First-principles data

Mn6AlSi [P4/mmm], transition: Curie / r2SCAN disordered spins / MFA Curie temperature from disordered spin configurations 1188 K